DFT results

[r2SCAN+rVV10] ThN (100) (Fm-3m) deposited on GdNbO4 (110) (C2/c): shortest nearest-neighbour distance across the interface = 2.44 angstrom, dipole potential step across the interface = 0.86 eV
[r2SCAN+rVV10] CuScO2 (11-22) (P6_3/mmc) deposited on FeSe2 (101) (Pnnm): ideal work of separation (W_sep) = 1.18 J/m^2, shortest nearest-neighbour distance across the interface = 2.01 angstrom, dipole potential step across the interface = -0.30 eV
[r2SCAN+rVV10 with HSE06 band edges] I-42d ZnGeAs2(101) on I-42d ZnSnP2(101), fit 3 (remark: not checked against measurements): valence band offset Ev(ZnGeAs2) − Ev(ZnSnP2) = 0.48 eV, conduction band offset Ec(ZnGeAs2) − Ec(ZnSnP2) = -0.21 eV
[DFT (r2SCAN)] YB12 on H-terminated diamond(001): interfacial energy σ = 2.60 J/m^2
[a dielectric-dependent hybrid + SOC] Sr0.5Ca0.5Hf0.5Sn0.5O3/CaSnO3 heterojunction (substrate: Sr0.5Ca0.5Hf0.5Sn0.5O3(001)): valence band offset Ev(Sr0.5Ca0.5Hf0.5Sn0.5O3) − Ev(CaSnO3) = 0.020 eV, theoretical Eg(Sr0.5Ca0.5Hf0.5Sn0.5O3) = 6.787 eV, theoretical Eg(CaSnO3) = 4.690 eV
[r2SCAN+rVV10 with HSE06 band edges] film of Rh (001) on wurtzite-structured ZnO (10−10): Schottky barrier Φn = 0.48 eV
[r2SCAN+rVV10 with HSE06 band edges] TiW (110) (Fd-3m) [bcc (110)] contact on AlGaAs2 (112) (P-4m2) [zincblende (110)] (remark: this method failed a lab check: a barrier's change between two metals on one substrate): Schottky barrier Φn = 0.75 eV, Schottky barrier Φp = 1.00 eV
[r2SCAN+rVV10 with HSE06 band edges] Pnma SrZrO3(101) on Fd-3m Si(100): valence band offset Ev(SrZrO3) − Ev(Si) = -3.43 eV, conduction band offset Ec(SrZrO3) − Ec(Si) = 0.76 eV
[HSE06 + SOC] MgTe0.875Se0.125/CdTe0.1875Se0.8125 heterojunction (substrate: MgSe0.375Te0.625(001)): conduction band offset Ec(CdSe0.8125Te0.1875) − Ec(MgSe0.125Te0.875) = -1.529 eV, valence band offset Ev(MgSe0.125Te0.875) − Ev(CdSe0.8125Te0.1875) = -0.154 eV, theoretical Eg(MgSe0.125Te0.875) = 2.871 eV, theoretical Eg(CdSe0.8125Te0.1875) = 1.188 eV
[r2SCAN+rVV10] RuO2 (100) (P4_2/mnm) deposited on Ba2TiO4 (10-1) (P2_1/c) (remark: this method failed a lab check: work of separation): ideal work of separation (W_sep) = 1.38 J/m^2
[DFT (r2SCAN)] HfPt3 contact on AlGaAs2 (001): interfacial energy σ = 0.91 J/m^2
[HSE06 + SOC] Al0.125Ga0.875As0.1875Sb0.8125/Al0.8125In0.1875As heterojunction (substrate: InP(001)): conduction band offset Ec(In0.1875Al0.8125As) − Ec(Al0.125Ga0.875As0.1875Sb0.8125) = -0.075 eV, valence band offset Ev(Al0.125Ga0.875As0.1875Sb0.8125) − Ev(In0.1875Al0.8125As) = 1.025 eV, theoretical Eg(Al0.125Ga0.875As0.1875Sb0.8125) = 0.803 eV, theoretical Eg(In0.1875Al0.8125As) = 1.753 eV
[DFT (r2SCAN)] crystalline WC/a-HfO2 interface (remark: a learned potential made the glass): work function of the metal surface exposed by separating the interface = 4.179 eV, unrelaxed work of adhesion = 1.630 J/m^2
[r2SCAN+rVV10 with HSE06 band edges] GeO2 (110) (P4_2/mnm) on InGaAs2 (100) (P-4m2) [zincblende (110)]: valence band offset Ev(GeO2) − Ev(InGaAs2) = -2.98 eV, conduction band offset Ec(GeO2) − Ec(InGaAs2) = 0.21 eV
[r2SCAN+rVV10] NbO (100) (Pm-3m) deposited on LuS (100) (Fm-3m): ideal work of separation (W_sep) = 1.59 J/m^2, shortest nearest-neighbour distance across the interface = 2.47 angstrom, work function difference (NbO minus LuS) = 1.00 eV
[r2SCAN+rVV10] AlGaAs2 (001) (P-4m2) [zincblende (100)] deposited on MgGeP2 (001) (I-42d): shortest nearest-neighbour distance across the interface = 2.34 angstrom